First-principles data

AlH3(a) → AlH2(a) + H(a) on the Al-terminated (100) face of NiAl by rev-vdW-DF2 -> dTS(Al-H), breaking bond 2.92 Å, imaginary frequency of the transition state (magnitude, rigid slab) 488 cm^-1, q_Bader(ads) at the TS -1.63 e, E_ZPE(TS) − E_ZPE(IS) -0.06 eV